Computed values

compound; space group; case; theory; remark; surface energy [J/m²]
Ag2FeLa5(010) surface; Pbam, No. 55; 12.2 Å film; r²SCAN; doubtful: it includes the strain energy of another functional's geometry; 0.69